Calculated properties

When VMgBaF7 in P2_1/c, #14 is calculated with r2SCAN+U, the bulk/shear modulus ratio is 1.89, the longitudinal sound velocity is 4.92 km s⁻¹, the vt is 2.74 km s⁻¹, the mean sound speed is 3.05 km s⁻¹, the characteristic Debye temperature Θ is 386 K and the minimal lattice thermal conductivity (k_min) is 1.0 W/(m K).
We ran r2SCAN meta-GGA on Al2Ta3TiC2 in P3m1, #156 (remark: metallic, and in good metals electrons carry most of the heat) and found that its bulk/shear modulus ratio is 1.47, its longitudinal sound velocity is 6.11 km s⁻¹, its vt is 3.65 km s⁻¹, its mean sound speed is 4.04 km s⁻¹, its characteristic Debye temperature Θ is 497 K and its minimal lattice thermal conductivity (k_min) is 1.3 W/(m K).
When AlZn2Y in Cmcm, #63 is calculated with r2SCAN meta-GGA (remark: metallic, and in good metals electrons carry most of the heat), the bulk/shear modulus ratio is 2.10, the longitudinal sound velocity is 4.87 km s⁻¹, the vt is 2.63 km s⁻¹, the mean sound speed is 2.94 km s⁻¹, the characteristic Debye temperature Θ is 326 K and the minimal lattice thermal conductivity (k_min) is 0.78 W/(m K).
We ran r2SCAN meta-GGA on Zn2PdMg in Pmmn, #59 (remark: metallic, and in good metals electrons carry most of the heat) and found that its bulk/shear modulus ratio is 3.55, its longitudinal sound velocity is 4.37 km s⁻¹, its vt is 1.98 km s⁻¹, its mean sound speed is 2.23 km s⁻¹, its characteristic Debye temperature Θ is 269 K and its minimal lattice thermal conductivity (k_min) is 0.76 W/(m K).
We ran r2SCAN meta-GGA on Ir6Zr2B in Fm-3m, #225 (remark: metallic, and in good metals electrons carry most of the heat) and found that its bulk/shear modulus ratio is 1.90, its longitudinal sound velocity is 5.40 km s⁻¹, its vt is 3.01 km s⁻¹, its mean sound speed is 3.35 km s⁻¹, its characteristic Debye temperature Θ is 408 K and its minimal lattice thermal conductivity (k_min) is 1.1 W/(m K).
When GaNi5Fe6 in Immm, #71 is calculated with r2SCAN meta-GGA (remark: metallic, and in good metals electrons carry most of the heat), the bulk/shear modulus ratio is 2.42, the longitudinal sound velocity is 5.85 km s⁻¹, the vt is 3.02 km s⁻¹, the mean sound speed is 3.38 km s⁻¹, the characteristic Debye temperature Θ is 447 K and the minimal lattice thermal conductivity (k_min) is 1.3 W/(m K).
When Cu3Te2Se in Imm2, #44 is calculated with r2SCAN meta-GGA (remark: metallic, and in good metals electrons carry most of the heat), the bulk/shear modulus ratio is 6.64, the longitudinal sound velocity is 3.55 km s⁻¹, the vt is 1.26 km s⁻¹, the mean sound speed is 1.43 km s⁻¹, the characteristic Debye temperature Θ is 149 K and the minimal lattice thermal conductivity (k_min) is 0.42 W/(m K).
We ran r2SCAN meta-GGA on MnMg3S4 in P2/c, #13 and found that its bulk/shear modulus ratio is 1.49, its longitudinal sound velocity is 7.12 km s⁻¹, its vt is 4.24 km s⁻¹, its mean sound speed is 4.69 km s⁻¹, its characteristic Debye temperature Θ is 537 K and its minimal lattice thermal conductivity (k_min) is 1.3 W/(m K).
We ran r2SCAN meta-GGA on Bi2Ni2HfMg in I-42d, #122 and found that its bulk/shear modulus ratio is 1.71, its longitudinal sound velocity is 4.14 km s⁻¹, its vt is 2.37 km s⁻¹, its mean sound speed is 2.63 km s⁻¹, its characteristic Debye temperature Θ is 289 K and its minimal lattice thermal conductivity (k_min) is 0.67 W/(m K).
We ran r2SCAN meta-GGA on CaIrF6 in R-3 and found that its bulk/shear modulus ratio is 1.19, its longitudinal sound velocity is 2.54 km s⁻¹, its vt is 1.60 km s⁻¹, its mean sound speed is 1.76 km s⁻¹, its characteristic Debye temperature Θ is 213 K and its minimal lattice thermal conductivity (k_min) is 0.53 W/(m K).
We ran r2SCAN meta-GGA on monoclinic YKRb2F6 and found that its bulk/shear modulus ratio is 2.62, its longitudinal sound velocity is 3.86 km s⁻¹, its vt is 1.94 km s⁻¹, its mean sound speed is 2.18 km s⁻¹, its characteristic Debye temperature Θ is 240 K and its minimal lattice thermal conductivity (k_min) is 0.59 W/(m K).
When Sr2CsBr5 in Immm, #71 is calculated with r2SCAN+rVV10, the bulk/shear modulus ratio is 2.02, the longitudinal sound velocity is 2.97 km s⁻¹, the vt is 1.62 km s⁻¹, the mean sound speed is 1.81 km s⁻¹, the characteristic Debye temperature Θ is 164 K and the minimal lattice thermal conductivity (k_min) is 0.32 W/(m K).